Calculated properties

Compound  Symmetry  System  Functional  Remark  Result
InGaZnO₄  P2/m  Hᵢ–Vac_Ga complex, cation-ordered cell, M = 1 μB at charge +1, M = 0 μB at charge 0  r2SCAN  one charge is never the lowest (negative U); the spin is unsure; from an extrapolated curve; such values missed their lab check  relaxation energy (charge +1, from the geometry of charge 0) 0.71 eV; Huang Rhys factor (charge +1, from the geometry of charge 0) 24
amorphous mixed oxide of indium, gallium and zinc in the atomic proportions 2:3:1  -  In atom (bonded to 6 O; 3.44 Å from the defect) at an O vacancy holding two H (charge 0; as two H on metals; the missing O was bonded to 2 In, 1 Ga and 1 Zn; nearest metals In at 1.8 Å, Ga at 2.1 Å, Zn at 2.4 Å, In at 2.4 Å and In at 3.4 Å)  HSE06 on r²SCAN geometries  such values missed their lab check, which had only other elements; a learned potential made the glass  quadrupole coupling C_Q of ¹¹⁵In 145 MHz
a-In₂O₃  -  H atom (neighbours In at 1.90 Å (which has 5 O), In at 2.03 Å (6 O); nearest O at 2.45 and 2.52 Å) at interstitial H (charge -1; as H on metal; nearest metals In at 1.9 Å, In at 2.0 Å, In at 2.8 Å, In at 2.8 Å and In at 3.3 Å)  LAK on r²SCAN geometries  such values missed their lab check, which had only other elements; a learned potential made the glass; usually not the lowest form at this charge  quadrupole coupling C_Q of ²H 0.048 MHz; field-gradient asymmetry η 0.28
F on O's site in amorphous In-Ga-Zn oxide (In:Ga:Zn = 1:2:1)  -  at an O site originally bonded to Ga at 1.85 Å, Ga at 1.86 Å, In at 2.22 Å, Fermi level at the conduction band minimum, against ½F2 and ½O2  r2SCAN  a learned potential made the glass; not checked against measurements; one site in one model  formation energy (charge +1) -1.00 eV